OSG network (SiCOH) of composition Si₂₇C₁₈O₄₅H₅₄ with 1.5 silicon atoms per CH3 group, reaction Si-CH3 + H2 → Si-H + CH4 of one molecule with one Si-CH3 bond, attack on Si bonded to 3 O and 1 C, cleaving one typical 1.83 Å bond to C that carries 3 H and 1 Si, at 109°, 111° and 112° to that bond by r2SCAN+rVV10 (remark: this method missed its lab check on reaction energies; the glass is a bond-switching model) -> reaction Gibbs energy including by-product desorption to the gas phase at 25 °C and 1 bar of each gas 0.02 eV, reaction Gibbs energy including by-product desorption to the gas phase at 400 °C and 1 bar of each gas -0.03 eV, reaction Gibbs energy including by-product desorption to the gas phase at 900 °C and 1 bar of each gas -0.03 eV
amorphous hydrogenated silicon carbonitride (a-SiCN:H) containing 39 at.% hydrogen (Si₃₆N₂₂C₂₈H₅₄ model), reaction Si-CH3 + H2O → Si-OH + CH4 of one molecule with one Si-CH3 bond, scission of one 1.85 Å bond chosen for its low-energy product, with 2 N and 2 C around the attacked silicon and 3 H and 1 Si around the leaving carbon, whose other bonds lie 108°, 110° and 114° from it by r2SCAN+rVV10 (remark: this method missed its lab check on reaction energies; the glass is a bond-switching model) -> reaction Gibbs energy including by-product desorption to the gas phase at 25 °C and 1 bar of each gas -1.73 eV, reaction Gibbs energy including by-product desorption to the gas phase at 400 °C and 1 bar of each gas -1.70 eV, reaction Gibbs energy including by-product desorption to the gas phase at 900 °C and 1 bar of each gas -1.63 eV
ZrO₂ (amorphous), reaction Zr-O + H2O → Zr-OH + H-O of one molecule with one Zr-O bond, one representative bond, d(Zr–O) = 2.05 Å, forming ∠Zr–O–Zr = 99° and 125°, attacked Zr bound to 6 O, leaving O to 3 Zr by r2SCAN+rVV10 (remark: this method missed its lab check on reaction energies; a learned potential made the glass; other bonds change too; the search is unsure in glasses with a metal; the attacked bond doesn't fully break) -> Gibbs free energy of reaction at 25 °C with each gas at 1 bar 0.50 eV, Gibbs free energy of reaction at 400 °C with each gas at 1 bar 1.18 eV, Gibbs free energy of reaction at 900 °C with each gas at 1 bar 2.05 eV
glassy SiO_x at x = 1.5 (Si₄₄O₆₆ structural model), reaction Si-Si + HF → Si-F + H-Si of one molecule with one Si-Si bond, for a typical Si–Si bond of 2.32 Å, with 3 O and 1 Si neighbors on the attacked atom and 2 O and 2 Si on the leaving atom, whose other bonds make angles of 97°, 109° and 130° with this bond by r2SCAN+rVV10 (remark: this method missed its lab check on reaction energies; the glass is a bond-switching model) -> Gibbs free energy of reaction at 25 °C with each gas at 1 bar -0.13 eV, Gibbs free energy of reaction at 400 °C with each gas at 1 bar 0.47 eV, Gibbs free energy of reaction at 900 °C with each gas at 1 bar 1.26 eV
SiBCN glass (H atomic fraction 8%, model stoichiometry Si28B24N54C8H10), reaction B-N + H2O → B-OH + H-N of one molecule with one B-N bond, at a 1.49 Å bond chosen as representative, where the B under attack is bound to 2 N and 1 C and the departing N to 1 B and 2 Si, that N having back bonds at 104° and 129° to the bond by r2SCAN+rVV10 (remark: this method missed its lab check on reaction energies; the glass is a bond-switching model; this glass's gap and easiest reactions may be those of defects) -> Gibbs free energy of reaction at 25 °C with each gas at 1 bar -0.22 eV, Gibbs free energy of reaction at 400 °C with each gas at 1 bar 0.41 eV, Gibbs free energy of reaction at 900 °C with each gas at 1 bar 1.20 eV
a-SiN:H with 20 at.% H (Si₄₄N₆₂H₂₆ model), reaction Si-H + HBr → Si-Br + H2 of one molecule with one Si-H bond, one representative 1.48 Å bond, attacked Si coordinated by 2 H and 2 N, leaving H by 1 Si by r2SCAN+rVV10 (remark: this method missed its lab check on reaction energies; the glass is a bond-switching model) -> reaction Gibbs energy including by-product desorption to the gas phase at 25 °C and 1 bar of each gas -0.11 eV, reaction Gibbs energy including by-product desorption to the gas phase at 400 °C and 1 bar of each gas 0.00 eV, reaction Gibbs energy including by-product desorption to the gas phase at 900 °C and 1 bar of each gas 0.12 eV
Hf₂Si₂O₅N₂ (amorphous), reaction Si-N + H2O → Si-OH + H-N of one molecule with one Si-N bond, one representative 1.69 Å bond, attacked Si coordinated by 2 O and 2 N, leaving N by 3 Si at 120° and 151° to that bond by r2SCAN+rVV10 (remark: this method missed its lab check on reaction energies; a learned potential made the glass; other bonds change too; the search is unsure in glasses with a metal; the attacked bond doesn't fully break) -> Gibbs free energy of reaction at 25 °C with each gas at 1 bar 1.42 eV, Gibbs free energy of reaction at 400 °C with each gas at 1 bar 2.09 eV, Gibbs free energy of reaction at 900 °C with each gas at 1 bar 2.95 eV
a-SiO₂ with OH:Si = 1:6 (Si₃₆O₇₅H₆ cell), reaction Si-O + H2O → Si-OH + H-O of one molecule with one Si-O bond, attack on the Si of an SiO4 unit at one 1.64 Å bond chosen for a low saddle point, leaving O shared by 2 Si with a bridging angle of 120° by r2SCAN+rVV10 (remark: this method missed its lab check on reaction energies; the glass is a bond-switching model) -> Gibbs free energy of reaction at 25 °C with each gas at 1 bar 0.05 eV, Gibbs free energy of reaction at 400 °C with each gas at 1 bar 0.66 eV, Gibbs free energy of reaction at 900 °C with each gas at 1 bar 1.44 eV
amorphous silicon oxyfluoride (SiOF) whose F atomic fraction is 7% (represented by Si₃₆F₈O₆₈), reaction Si-O + H2O → Si-OH + H-O of one molecule with one Si-O bond, for a single 1.62 Å bond selected for its low transition-state energy, attacked Si coordinated by 1 F and 3 O, leaving O by 2 Si, Si–O–Si angle 135° by r2SCAN+rVV10 (remark: this method missed its lab check on reaction energies; the glass is a bond-switching model) -> Gibbs free energy of reaction at 25 °C with each gas at 1 bar 0.13 eV, Gibbs free energy of reaction at 400 °C with each gas at 1 bar 0.72 eV, Gibbs free energy of reaction at 900 °C with each gas at 1 bar 1.44 eV
borophosphosilicate glass (BPSG) with 3 B and 2 P atoms per 14 Si atoms (Si₂₈B₆P₄O₇₅ cell), reaction P-O + H2 → P-H + H-O of one molecule with one P-O bond, one typical scissile bond of 1.56 Å, first coordination shell of the attacked P: 4 O, of the leaving O: 1 P and 1 Si subtending 147° by r2SCAN+rVV10 (remark: this method missed its lab check on reaction energies; the glass is a bond-switching model) -> Gibbs free energy of reaction at 25 °C with each gas at 1 bar 0.76 eV, Gibbs free energy of reaction at 400 °C with each gas at 1 bar 1.25 eV, Gibbs free energy of reaction at 900 °C with each gas at 1 bar 1.92 eV
HfSiO₄ (amorphous), reaction Si-O + H2O → Si-OH + H-O of one molecule with one Si-O bond, single typical site, bond length 1.61 Å, target Si coordination: 4 O, leaving O coordination: 1 Si and 2 Hf, angles to the bond at O: 96°, 159° by r2SCAN+rVV10 (remark: this method missed its lab check on reaction energies; a learned potential made the glass; other bonds change too; the search is unsure in glasses with a metal; the attacked bond doesn't fully break) -> Gibbs free energy of reaction at 25 °C with each gas at 1 bar 0.58 eV, Gibbs free energy of reaction at 400 °C with each gas at 1 bar 1.22 eV, Gibbs free energy of reaction at 900 °C with each gas at 1 bar 2.03 eV
Si₃N₄ (amorphous), reaction Si-N + HCl → Si-Cl + H-N of one molecule with one Si-N bond, breaking one 1.65 Å bond, chosen for its low saddle-point energy, between an attacked Si with 4 N ligands and a leaving N linking 3 Si at 118° and 132° to the bond by r2SCAN+rVV10 (remark: this method missed its lab check on reaction energies; a learned potential made the glass; the molecule falls apart with no barrier; the attacked bond doesn't fully break) -> Gibbs free energy of reaction at 25 °C with each gas at 1 bar 0.60 eV, Gibbs free energy of reaction at 400 °C with each gas at 1 bar 1.22 eV, Gibbs free energy of reaction at 900 °C with each gas at 1 bar 2.04 eV
La₂Si₂O₇ (amorphous), reaction Si-O + H2O → Si-OH + H-O of one molecule with one Si-O bond, single typical site, bond length 1.6 Å, target Si coordination: 4 O, leaving O coordination: 1 Si and 2 La, angles to the bond at O: 124°, 134° by r2SCAN+rVV10 (remark: this method missed its lab check on reaction energies; a learned potential made the glass; other bonds change too; the search is unsure in glasses with a metal) -> Gibbs free energy of reaction at 25 °C with each gas at 1 bar 0.78 eV, Gibbs free energy of reaction at 400 °C with each gas at 1 bar 1.44 eV, Gibbs free energy of reaction at 900 °C with each gas at 1 bar 2.30 eV
organosilica glass (SiCOH) with Si:CH3 = 3:1 (model composition Si₃₀C₁₀O₅₅H₃₀), reaction Si-CH3 + HF → Si-F + CH4 of one molecule with one Si-CH3 bond, scissile bond of 1.83 Å chosen to give a low-energy transition structure, attacked Si center bearing 3 O and 1 C, departing C bearing 3 H and 1 Si, angled 109°, 111° and 113° from that bond by r2SCAN+rVV10 (remark: this method missed its lab check on reaction energies; the glass is a bond-switching model) -> reaction Gibbs energy including by-product desorption to the gas phase at 25 °C and 1 bar of each gas -1.45 eV, reaction Gibbs energy including by-product desorption to the gas phase at 400 °C and 1 bar of each gas -1.41 eV, reaction Gibbs energy including by-product desorption to the gas phase at 900 °C and 1 bar of each gas -1.32 eV
Zn₂SiO₄ (amorphous), reaction Zn-O + H2O → Zn-OH + H-O of one molecule with one Zn-O bond, one typical site: 1.96 Å bond, attacked Zn with 4 O neighbors, leaving O with 1 Si and 2 Zn neighbors, angles to the bond 113° and 121° by r2SCAN+rVV10 (remark: this method missed its lab check on reaction energies; a learned potential made the glass; other bonds change too; the search is unsure in glasses with a metal) -> Gibbs free energy of reaction at 25 °C with each gas at 1 bar 0.56 eV, Gibbs free energy of reaction at 400 °C with each gas at 1 bar 1.22 eV, Gibbs free energy of reaction at 900 °C with each gas at 1 bar 2.06 eV
amorphous SiO₂ (low density), reaction Si-O + HF → Si-F + H-O of one molecule with one Si-O bond, attack at the Si of one SiO4 unit, 1.63 Å bond picked for low final-state energy, leaving O shared by 2 Si with a bridging angle of 160° by r2SCAN+rVV10 (remark: this method missed its lab check on reaction energies; the glass is a bond-switching model) -> Gibbs free energy of reaction at 25 °C with each gas at 1 bar -0.38 eV, Gibbs free energy of reaction at 400 °C with each gas at 1 bar 0.18 eV, Gibbs free energy of reaction at 900 °C with each gas at 1 bar 0.90 eV